Computed values

[DFT-r2SCAN] trigonal InGa4AlSb6 [P3m1, no. 156], [11-20] axis strained uniaxially by -1.5%: strain energy = 1.772 meV per atom, uniaxial stress (+ tensile, − compressive) = -1.277 GPa
[MACE-MPA-0 (machine-learned potential)] Cs2Cd2SnTe4 [C2/m], -3% uniaxial strain along [100]: strain energy = 3.460 meV per atom, uniaxial stress (+ tensile, − compressive) = -0.943 GPa
[DFT-PBEsol] monoclinic SnSe2O6 [P21/c, no. 14], ε_biax = -2.4% in the (100) plane: strain energy = 2.649 meV per atom, mean in-plane stress σ_∥ (positive = tensile) = -1.154 GPa
[DFT-HSE06] orthorhombic Ag2CdPbS2Se2 [Fmm2, no. 42], shear strain of +2.4% between the [100] and [010] directions: strain energy = 0.365 meV per atom, σ_shear = 0.179 GPa
[DFT (LDA)] zinc-blende InP [F-43m], -1% biaxial strain in the (110) plane: strain energy = 2.111 meV per atom, mean in-plane stress σ_∥ (positive = tensile) = -1.369 GPa
[rigid-ion Morse (force field)] orthorhombic ZnGeO3 [Amm2, no. 38], [010] axis strained uniaxially by +3%: strain energy = 7.557 meV per atom, uniaxial stress (+ tensile, − compressive) = 5.799 GPa
[DFT-r2SCAN] InAl2As3 [Imm2], -3.6% biaxial strain in the (001) plane, other dimensions held: strain energy = 34.10 meV per atom, mean in-plane stress σ_∥ (positive = tensile) = -6.652 GPa
[TM] orthorhombic YSc2InN4 [Pmmm, no. 47], (010) biaxial strain, ε_∥ = +2.25%, ε_⊥ = 0: strain energy = 15.82 meV per atom, mean in-plane stress σ_∥ (positive = tensile) = 8.929 GPa
[SevenNet-0 (machine-learned potential)] cubic CdSe [F-43m, no. 216], ε_biax = +3% in the (111) plane: strain energy = 11.23 meV per atom, mean in-plane stress σ_∥ (positive = tensile) = 1.953 GPa
[DFT-HSE06] tetragonal ordered Mg0.2Cd0.8O [I4/m, no. 87], (100) biaxial strain, ε_∥ = +2%, ε_⊥ = 0 (remark: doubtful: two programs disagree under PBEsol): strain energy = 9.499 meV per atom
[DFT-r2SCAN] tetragonal LaPdGe2Si [I4mm, no. 107], ε_biax = -2% in the (100) plane (remark: doubtful): strain energy = 6.371 meV per atom
[DFT-r2SCAN] rhombohedral HgIn4Sb4S [R3m, no. 160], [1-100] axis strained uniaxially by +2%: strain energy = 1.856 meV per atom, uniaxial stress (+ tensile, − compressive) = 0.899 GPa
[MACE-MPA-0 (machine-learned potential)] rhombohedral ordered In0.2Ga0.8P [R3m, no. 160], [0001] axis strained uniaxially by -2%: strain energy = 3.383 meV per atom, uniaxial stress (+ tensile, − compressive) = -2.445 GPa
[DFT-r2SCAN] orthorhombic Sc2GaN3 [Immm, no. 71], ε_biax = -1.2% in the (001) plane: strain energy = 4.959 meV per atom, mean in-plane stress σ_∥ (positive = tensile) = -5.954 GPa
[DFT-r2SCAN] rhombohedral Cd2HfSnO6 [R3, no. 146], ε_biax = +1.5% in the (0001) plane: strain energy = 5.952 meV per atom, mean in-plane stress σ_∥ (positive = tensile) = 5.022 GPa
[r2SCAN+rVV10] 2H-WTe2, [0001] axis strained uniaxially by +1%: strain energy = 0.272 meV per atom, uniaxial stress (+ tensile, − compressive) = 0.386 GPa